First-principles data

crystal & space group & method & result & experiment \\
\hline
tetragonal bismuthyl iodide & - & rev-vdW-DF2 & D$_{calc}$ 7.85 g/cm³; E$_{hull}$ (compound itself excluded from the hull) -54 meV atom⁻¹ & density = 7.922 g/cm³ \\
Cs$_{8}$NaAu$_{6}$ & R$\bar{3}$ & PBEsol & D$_{calc}$ 6.09 g/cm³; E$_{hull}$ (compound itself excluded from the hull) 52 meV atom⁻¹; DOS(E$_{F}$) 0.45 per eV per atom & - \\
La2MgMnO6 & R-3 & r2SCAN+U & D$_{calc}$ 6.45 g/cm³; E$_{hull}$ (compound itself excluded from the hull) -76 meV atom⁻¹ & - \\
Ag$_{2}$In$_{2}$SeS$_{3}$ & C2 & r2SCAN+rVV10 & D$_{calc}$ 5.15 g/cm³; E$_{hull}$ (compound itself excluded from the hull) 7 meV atom⁻¹; cohesive energy 3.48 eV per atom & - \\